First-principles data

When Ag4TeO4S in P213, cubic is calculated with r2SCAN, the theoretical smallest direct gap is 1.334 eV. We ran HSE06 on BaLa2PbO6 in R-3, rhombohedral and found that its theoretical smallest direct gap is 4.359 eV and its median photon energy hν for optical transitions is 9.530 eV. When PbBi2Te2Se2 in P2/m is calculated with N12-SX, the theoretical smallest direct gap is 0.850 eV. When Ge3Cl8 in F-43c (at 6 GPa) is calculated with mBJ, the theoretical smallest direct gap is 4.824 eV. We ran r2SCAN on Ba2YBiO2Te3 in Cm, monoclinic (in the unit cell of Ba2ScBiO2Te3) and found that its theoretical smallest direct gap is 2.345 eV. When Ba2BiBr in R-3m, rhombohedral ((0001) biaxial strain, ε = -2%) is calculated with PBEsol, the theoretical smallest direct gap is 0.719 eV. When RbPaF6 in Cmme, orthorhombic (under an applied pressure of 2.5 GPa) is calculated with PBE0, the theoretical smallest direct gap is 7.248 eV. When MgBi2O4 in C2/m, monoclinic (under an applied pressure of 4.5 GPa) is calculated with r2SCAN, the theoretical smallest direct gap is 2.593 eV. When Rb2GeSb2 in Ibam, orthorhombic (in the unit cell of Rb2SnSb2) is calculated with DD-RSH-CAM, the theoretical smallest direct gap is 1.372 eV. When Mg2TiGeO6 in C2/m is calculated with HSE06, the theoretical smallest direct gap is 4.096 eV. We ran r2SCAN+D3(BJ) on C6H14O5 in C2 (at 4.5 GPa) and found that its theoretical smallest direct gap is 6.780 eV. When HfTi2S4Se2 in P-3m1, trigonal (in the unit cell of HfZr2S4Se2) is calculated with HSEsol, the theoretical smallest direct gap is 1.007 eV and the median photon energy hν for optical transitions is 3.426 eV.